First-principles data

r2SCAN gives Li4Ag2BiSb (space group P-4m2) (superlattice period 1 + 1) a heat of formation of -0.5 eV per atom.